Computed values

Task: estimate the r2SCAN on HSE06 geometries result for iridium in an interstitial position in 4H-silicon carbide (4H polytype, charge +2, spin 1/2, about Cs symmetry, nucleus: Si with 4 C at 1.76 to 2.04 Å and 1 Ir at 2.18 Å, 2.18 Å from the atom with the most spin) (remark: this charge is never the stable one; sensitive to the k-mesh).
Answer: Voronoi spin population of the atom 0.033 electrons

Q: What does HSE06 give for the titanium-hafnium pair (Ti_{Al}–Hf_{Al}) in AlN (aluminum nitride) (charge 0, spin 1, about C1 symmetry, nucleus: Hf with 4 N at 2.02 to 2.09 Å, part of the defect, 2.91 Å from the atom with the most spin)?
A: The Voronoi spin population of the atom is 0.255 electrons, the s contribution to the site's PAW-sphere spin magnetisation is 0.002 electrons, the integrated p spin density inside the atomic PAW sphere is 0.013 electrons and the d contribution to the site's PAW-sphere spin magnetisation is 0.144 electrons.